First-principles data

When Pb2HfTiO6 (Fm-3m) is calculated with AM05, the reciprocal of the direction-averaged inverse hole effective mass is 0.453 m_e.

We ran r2SCAN+rVV10 on C4H8N10O8 (P-1) (ε_biax = +0.8% in the (010) plane) (remark: doubtful) and found that its reciprocal of the direction-averaged inverse hole effective mass is 6.696 m_e.

We ran PBEsol on Sb4Ta2O11 (P-1) (remark: doubtful) and found that its reciprocal of the direction-averaged inverse hole effective mass is 3.093 m_e.

When RbCNS (Pbcm) is calculated with PBEsol (remark: doubtful), the reciprocal of the direction-averaged inverse hole effective mass is 1.543 m_e.

We ran r2SCAN on Cd3MgZn2Se5Te (Cm) (applied [100]–[010] shear of +1.5%) and found that its reciprocal of the direction-averaged inverse hole effective mass is 0.308 m_e, its ΔE vs. the undeformed cell is 0.244 meV/atom and its shearing stress (τ) is 0.206 GPa.

When C14H26NiO6 (P-1) is calculated with LDA+U (remark: doubtful), the reciprocal of the direction-averaged inverse hole effective mass is 4.533 m_e.

We ran r2SCAN+D3(BJ) on CO2 (carbon dioxide) (P4_2/mnm) (external pressure of 6 GPa) (remark: doubtful: two programs disagree under rVV10) and found that its reciprocal of the direction-averaged inverse hole effective mass is 1.946 m_e.

We ran r2SCAN+D3(BJ) on C5H5FBrN (P2_1/m) (external pressure of 3 GPa) and found that its reciprocal of the direction-averaged inverse hole effective mass is 1.830 m_e.

We ran rSCAN on wurtzite cadmium sulfide (P6_3mc) (uniaxial [1-100] strain of +1%, laterally clamped) and found that its reciprocal of the direction-averaged inverse hole effective mass is 0.411 m_e. Measurements on unstrained CdS (P63mc) find a hole mass of 0.8 m_e (300 K).

We ran HSE06+D3(BJ) on C4H12Br2CuN20 (P4nc) and found that its reciprocal of the direction-averaged inverse hole effective mass is 1.121 m_e and its largest atomic spin magnetic moment is 0.756 μB.

When C4H4N8 (P21/c) (at 0.5 GPa) is calculated with r2SCAN+D3(BJ) (remark: doubtful), the reciprocal of the direction-averaged inverse hole effective mass is 3.250 m_e.

We ran r2SCAN+D3(BJ) on C4H12Br4FeAs (F-43m) (external pressure of 3 GPa) and found that its reciprocal of the direction-averaged inverse hole effective mass is 0.817 m_e and its largest atomic spin magnetic moment is 3.816 μB.

When Xe (P63/mmc) (at 6 GPa) is calculated with GLLB-SC, the reciprocal of the direction-averaged inverse hole effective mass is 0.868 m_e.

When Be2HgZn2Te5 (I-4m2) is calculated with r2SCAN, the reciprocal of the direction-averaged inverse hole effective mass is 0.273 m_e.

When CS14 (R-3m) (external pressure of 1 GPa) is calculated with TM, the reciprocal of the direction-averaged inverse hole effective mass is 2.665 m_e.

When BSe (Fmm2) is calculated with mTASK, the reciprocal of the direction-averaged inverse hole effective mass is 0.785 m_e and the median of the optical transition energies is 7.570 eV.